Simulation summary

crystal	symmetry	system	experiment	functional	remark	result
PdCuZnAl	P4mm, tetragonal	In substituting for Zn, 1 in every 8 substituted	-	PBEsol	doubtful	substitutional energy 0.43 eV
Mn2CoAl	P4mm, tetragonal	-	-	BEEF-vdW	-	density of electronic states g(E) within roughly 0.2 eV on either side of the Fermi level 0.813 states/eV per atom; Fermi velocity averaged over the Fermi surface 2.143 10⁵ m/s; spin polarisation in the vicinity of the Fermi level 28.19 %; maximum local spin moment 2.950 Bohr magnetons
YbB6	Pm-3m, cubic	(110) surface, 8.7 Å thick	YbB6 (Pm-3m): work function = 3.13 eV (thermionic)	r2SCAN	-	work function Φ 5.26 eV
SrCuNiF6	C2, monoclinic	neutral interstitial F, vs. pure elements, 27 atoms/cell	-	r2SCAN	-	defect formation enthalpy ΔHf -1.02 eV
Y2Sc3	I4/mmm, tetragonal	(110) surface, 9.5 Å thick	-	AM05	-	density of electronic states g(E) within roughly 0.2 eV on either side of the Fermi level 2.146 states/eV per atom
ordered SrCaSi0.5Ge0.5	Imma, orthorhombic	-	-	optPBE-vdW	-	volume 31.5 Å³ per atom
ZnIn2SnO6	R3, rhombohedral	Ge substituting for Sn, 1 in every 7 substituted	-	r2SCAN	-	substitutional energy 0.18 eV
Ti3Co	Imm2, orthorhombic	(100) surface, 8.6 Å thick	-	vdW-DF3-opt2	-	work function Φ 3.87 eV
ordered Mg0.4Cd0.6Te	Imm2, orthorhombic	(100) surface, 9.2 Å thick	-	PBEsol	-	ionization potential (IP) 5.54 eV
ordered Ba0.5Sr0.5CdSbBr	P2/m, monoclinic	-	-	PET-MAD-S 1.6 (machine-learned potential)	-	Debye temperature from elastic constants 163.1 K
NaAgTl2F6	R3, rhombohedral	O substituting for F (2-fold site), 1 in every 18 substituted	-	PBEsol	-	net spin magnetic moment per cell 1 Bohr magnetons; maximum local spin moment 0.454 Bohr magnetons
Hg2Zn3Se2STe2	Cm	-	-	HSE06	-	average distance from Se to its 4 nearest neighbors 2.581 angstrom; average distance from S to its 4 nearest neighbors 2.463 angstrom